When LaBa2NbO6 (P4/mmm) is calculated with r²SCAN, the mass per unit volume is 5.988 g cm⁻³, the average nearest-neighbor distance is 2.277 Å, the unit-cell edge length a is 4.372 Å, the c-axis lattice parameter is 8.742 Å and the mean distance between the barium site and the 12 closest atoms is 3.096 Å.
We ran HSEsol on a freestanding sheet of Ge<sub>2</sub>SSe (isotropic in-plane strain of +2%) and found that its calculated direct band gap is 1.653 eV.
When MgZn3GeO6 (R3m) is calculated with SevenNet-l3i5 (machine-learned potential), the softest optical mode frequency at q = 0 (negative if unstable) is 52.57 cm⁻¹.
When yttrium tantalate (P2<sub>1</sub>, no. 4) is calculated with mBJ, the CBM effective mass is 1.73 m₀.